Computed values

GGA-PBE run on Na3(OH)2Br [P21/m] finished: B0 = 9 GPa
r²SCAN run on Zn2Fe2S5 [P1] finished: formation enthalpy = -0.66 eV/atom
r2SCAN+D4 run on PCl9 [P4/nmm] finished: formation enthalpy = -0.55 eV/atom
r2SCAN+rVV10 run on Mg8O7(OH)2 [P-1] finished: mass per unit volume = 3.35 g cm⁻³, decomposition energy (negative if stable) = 61 meV atom⁻¹, cohesive energy per atom = 5.03 eV/atom
r²SCAN run on SrB2C6 [P6/mmm] finished: formation enthalpy = -0.23 eV/atom
HSE06 run on K2Hg3Te4 [Ibam] finished: calculated minimum direct energy gap = 1.91 eV
r²SCAN run on lithium metaphosphate [I-42d] finished: high-frequency dielectric constant ε∞ (r2SCAN) = 2.38
HSE06 run on CaMnTc2O6 [Pc] finished: calculated minimum direct energy gap = 2.64 eV, mass per unit volume = 5.69 g cm⁻³